Computed values

| Crystal | Symmetry | Case | Functional | Remark | Result |
|---|---|---|---|---|---|
| clean Si0.25Ge0.75(001)-2×1 | - | band of the symmetric Si-H stretch of SiH2 bonded to two Si (one mode per cell) at the reacting site after the step Si2H6(g) → Si2H5* + H* (at the two atoms of one dimer (bare Si and bare Si)), simulation cell of 2.5 nm² | PBEsol | the product may have lower forms | harmonic normal-mode frequency 2104 cm-1 |
| β-silicon nitride | - | carbon replacing silicon neighboring magnesium replacing silicon, charge -1, C1 symmetry, local vibrational mode: the 3rd highest of 3 found about its light atoms, mostly of atoms other than the defect's C, in a phonon gap | HSE06 at r2SCAN's lattice | its lab check passed, but had no case like this; further local modes may be missing; may lie within the host's longitudinal optical band | mode frequency (harmonic) 782 cm-1 |
| hydroxylated monoclinic HfO2(-111), with 2.3 terminal OH, 2.3 bridging OH and 2.3 H2O per nm² | - | band of the Hf-O stretch of OH bonded to Hf (3 modes per cell), 1.3 nm² cell | rev-vdW-DF2 | such values missed their lab check in r2SCAN+rVV10; less sure, as it couples to atoms that were held | intensity-weighted mean harmonic frequency 464 cm-1 |
| θ-aluminum oxide | C2/m, no. 12 | nitrogen replacing oxygen neighboring the aluminum vacancy, charge +3, at a 3-fold site of O, Cs symmetry, local vibrational mode: the 2nd highest of 2 | HSE06 at r2SCAN's lattice | its lab check passed, but had no case like this | mode frequency (harmonic) 1163 cm-1 |
| amorphous SiO2 with 2.1 OSiMe3/nm² and 2.1 OH/nm² | - | band of the symmetric C-H stretch of CH3 bonded to Si (9 modes per cell), simulation cell of 1.5 nm² | rev-vdW-DF2 | such values missed their lab check in r2SCAN+rVV10; one small patch, and a learned potential made the glass | intensity-weighted mean harmonic frequency 2934 cm-1 |
| Si(111), with one H on each top Si atom | - | band of the Si-H stretch of SiH bonded to three Si (the lower in wavenumber of 2 such; one mode per cell) at the reacting site after the step Si-H* + SiMe3(NMe2) → Si-SiMe3* + HNMe2, 1.2 nm² cell | r2SCAN+rVV10 | the product may have lower forms | harmonic normal-mode frequency 2133 cm-1; Morse estimate of the anharmonic vibrational wave number 2053 cm-1; vibrational wavenumber in the harmonic approximation with hydrogen exchanged for deuterium 1533 cm-1 |
| zinc blende Si0.5Ge0.5 | F-43m, no. 216 | interstitial carbon, an ordered alloy, charge +1, C2v symmetry, local vibrational mode: the 2nd highest of 4, mainly a stretch of Ge-C | PBEsol at r2SCAN's lattice | - | harmonic mode frequency ω (64-site supercell, Brillouin zone sampled at one point) 685 cm-1 |
| 4H-SiC | P63mc | interstitial H next to interstitial O, 4H polytype, charge +1, Cs symmetry, local vibrational mode: the 3rd highest of 7, mainly a stretch of C-O | r2SCAN | - | mode frequency (harmonic) 1154 cm-1; harmonic LVM frequency with the defect's ¹⁶O replaced by ¹⁸O 1129 cm-1; harmonic frequency with ¹³C replacing one ¹²C atom 1.09 Å from the defect's H 1129 cm-1 |
| GaN(0001), with OH on three in four of the top Ga atoms and H2O on the rest | - | band of the torsion of OH bonded to Ga (mixed with the Ga-O stretch of OH bonded to Ga; torsion of OH2 bonded to Ga; the highest in wavenumber of 4 such; one mode per cell), 1.0 nm² cell | PBEsol | the slab has an unscreened polarization field | harmonic normal-mode frequency 679 cm-1 |
| saturated AlN(10-10) with one Al–NH2 bond per topmost Al and one N–H bond per topmost N | - | band of the bend of NH bonded to three Al (the higher in wavenumber of 2 such; 2 modes per cell) at the reacting site before the step N-H* + HfCl4 → N-HfCl3* + HCl, simulation cell of 0.9 nm² | PBEsol | - | intensity-weighted mean harmonic frequency 999 cm-1 |
| zinc blende indium phosphide | - | carbon replacing phosphorus, charge -1, Td symmetry, local vibrational mode: the only one, 3-fold degenerate | HSE06 at r2SCAN's lattice | - | harmonic mode frequency ω (64-site supercell, Brillouin zone sampled at one point) 528 cm-1 |
| bare Ru(0001) surface | - | band of the Mo-Cl stretch of Cl bonded to Mo (one mode per cell) at the reacting site after the step MoO2Cl2 → MoOCl2* + O*, simulation cell of 1.0 nm² | r2SCAN+rVV10 | such values missed their lab check in r2SCAN+rVV10; the product may have lower forms | harmonic normal-mode frequency 398 cm-1 |
| gaseous GeOI2 | - | name: diiodooxogermanium | ωB97X-D3(BJ) | - | vibrational wavenumber in the harmonic approximation (mode 1 out of 6, lowest first) 76 cm-1; vibrational wavenumber in the harmonic approximation (mode 2 out of 6, lowest first) 160 cm-1; vibrational wavenumber in the harmonic approximation (mode 3 out of 6, lowest first) 181 cm-1; vibrational wavenumber in the harmonic approximation (mode 4 out of 6, lowest first) 243 cm-1; vibrational wavenumber in the harmonic approximation (mode 5 out of 6, lowest first) 311 cm-1; vibrational wavenumber in the harmonic approximation (mode 6 out of 6, lowest first) 1012 cm-1 |
| rutile SnO2 | P42/mnm | In on Sn's site next to interstitial H, charge 0, C1 symmetry, local vibrational mode: the highest of 3, mainly a stretch of O-H | HSE06 at r2SCAN's lattice | - | mode frequency (harmonic) 3520 cm-1 |
| B1 magnesium oxide | - | boron replacing magnesium neighboring sodium replacing magnesium, charge 0, Cs symmetry, local vibrational mode: the 3rd highest of 4, mostly of atoms other than the defect's B and Na | r2SCAN | its lab check passed, but had no case like this | mode frequency (harmonic) 852 cm-1; mode wavenumber in the harmonic approximation (defect B as B-10 rather than B-11) 854 cm-1 |
| (0001) facet of hexagonal wurtzite ZnO hydroxylated to 5.6 bridging OH sites per nm² | - | band of the bend of OH bonded to three Zn (the lower in wavenumber of 2 such; one mode per cell), simulation cell of 1.1 nm² | rev-vdW-DF2 | such values missed their lab check in r2SCAN+rVV10; the slab has an unscreened polarization field | harmonic normal-mode frequency 376 cm-1 |